First-principles data

cubic Li3Ga (space group Fm-3m, cubic) by DFT-PBE -> elastic stiffness coefficient c33 34.95 GPa, elastic stiffness coefficient c44 30.14 GPa, isotropic Poisson ratio (VRH) 0.235